{"compound": "Ba2Cu2HfS5", "space_group": "C2/m, no. 12", "method": "DFT (r2SCAN)", "Ba rms displacement from equilibrium along a, ⟨u_a²⟩^(1/2), at 298 K [Å]": 0.106, "root mean square displacement (RMSD) of Ba along the crystallographic b axis at 298 K [Å]": 0.088, "root-mean-square displacement of barium along the c axis at 298 K [Å]": 0.132, "Cu rms displacement from equilibrium along a, ⟨u_a²⟩^(1/2), at 298 K [Å]": 0.110, "root mean square displacement (RMSD) of Cu along the crystallographic b axis at 298 K [Å]": 0.124, "root-mean-square displacement of copper along the c axis at 298 K [Å]": 0.107}
{"compound": "BaGa2As2", "space_group": "P21/c, no. 14", "method": "r²SCAN+rVV10", "Ba rms displacement from equilibrium along a, ⟨u_a²⟩^(1/2), at 298 K [Å]": 0.118, "root mean square displacement (RMSD) of Ba along the crystallographic b axis at 298 K [Å]": 0.114, "root-mean-square displacement of barium along the c axis at 298 K [Å]": 0.108, "Ga rms displacement from equilibrium along a, ⟨u_a²⟩^(1/2), at 298 K [Å]": 0.106, "root mean square displacement (RMSD) of Ga along the crystallographic b axis at 298 K [Å]": 0.096, "root-mean-square displacement of gallium along the c axis at 298 K [Å]": 0.096}
{"compound": "LiSiB6", "space_group": "Cmce, no. 64", "method": "DFT (r2SCAN)", "Li rms displacement from equilibrium along a, ⟨u_a²⟩^(1/2), at 298 K [Å]": 0.190, "root mean square displacement (RMSD) of Li along the crystallographic b axis at 298 K [Å]": 0.115, "root-mean-square displacement of lithium along the c axis at 298 K [Å]": 0.085, "Si rms displacement from equilibrium along a, ⟨u_a²⟩^(1/2), at 298 K [Å]": 0.054, "root mean square displacement (RMSD) of Si along the crystallographic b axis at 298 K [Å]": 0.054, "root-mean-square displacement of silicon along the c axis at 298 K [Å]": 0.052}
{"compound": "Ru3IrO8", "space_group": "Immm", "method": "DFT (r2SCAN)", "O rms displacement from equilibrium along a, ⟨u_a²⟩^(1/2), at 298 K [Å]": 0.057, "root mean square displacement (RMSD) of O along the crystallographic b axis at 298 K [Å]": 0.066, "root-mean-square displacement of oxygen along the c axis at 298 K [Å]": 0.066}